DFT results

anosovite-type tantalum(V) nitride, interstitial argon (Ar_i) / HSE06 (remark: a lower state may be missing; this method missed its lab check) / only stable charge state 0.00 e
wurtzite cadmium selenide, sulfur replacing selenium (S_Se) / HSE06 / only stable charge state 0.00 e
zinc-blende gallium arsenide, scandium replacing gallium (Sc_Ga) / r²SCAN with HSE06 band edges / only stable charge state 0.00 e
2H-MoTe2 (P63/mmc), S on Te's site / DD-RSH-CAM / only stable charge state 0.00 e
zinc-blende boron phosphide (F-43m), interstitial oxygen (O_i) / r²SCAN with HSE06 band edges (remark: a further charge may be stable; a lower state may be missing) / only stable charge state 0.00 e
cubic boron arsenide (F-43m), indium replacing boron (In_B) / r²SCAN with HSE06 band edges / only stable charge state 0.00 e
rhombohedral antimony telluride, indium replacing antimony (In_Sb) / r²SCAN+rVV10 with HSE06 band edges (remark: a further charge may be stable; this method missed its lab check) / only stable charge state 0.00 e
zinc-blende GaSb (F-43m), In on Ga's site / r²SCAN+rVV10 with HSE06 band edges / only stable charge state 0.00 e
cubic yttrium oxide, scandium replacing yttrium (Sc_Y), on the 8a site with 6 O neighbours at a mean 2.28 Å / r²SCAN with HSE06 band edges / only stable charge state 0.00 e
ordered Mg0.75Cd0.25Te (P-43m), manganese replacing cadmium (Mn_Cd), an ordered alloy / r²SCAN+rVV10 with HSE06 band edges (remark: this method missed its lab check) / only stable charge state 0.00 e
zinc-blende InAs (F-43m), Pd on In's site / HSE06 (remark: a lower state may be missing; a further charge may be stable; this method missed its lab check) / only stable charge state 0.00 e
tetragonal barium titanate, hafnium replacing titanium (Hf_Ti) / r²SCAN with HSE06 band edges (remark: the perfect host is probably unstable at 0 K) / only stable charge state 0.00 e
ferroelectric orthorhombic hafnium oxide, interstitial lithium (Li_i) / HSE06 (remark: the carriers may be the host's own; a lower state may be missing; a further charge may be stable; this method missed its lab check) / only stable charge state 1 e
silicon carbodiimide nitride (Aea2), interstitial lithium (Li_i) / r²SCAN with HSE06 band edges (remark: a lower state may be missing; the carriers may be the host's own; a further charge may be stable) / only stable charge state 1 e
alpha-germanium telluride, interstitial palladium (Pd_i) / r²SCAN+rVV10 with HSE06 band edges (remark: a lower state may be missing; a further charge may be stable; this method missed its lab check) / only stable charge state 0.00 e
zinc-blende cadmium sulfide, oxygen replacing sulfur (O_S) / r²SCAN with HSE06 band edges / only stable charge state 0.00 e